Computed values

AgAs4Co in R-3m, No. 166, (11-20) surface plane, t_film = 6.3 Å / GGA-PBE / surface formation energy 0.37 J/m²
TaNbAl6 in C2/m, (010) surface, 5.8 Å film / r²SCAN (remark: doubtful: it includes the strain energy of another functional's geometry) / surface formation energy 2.19 J/m²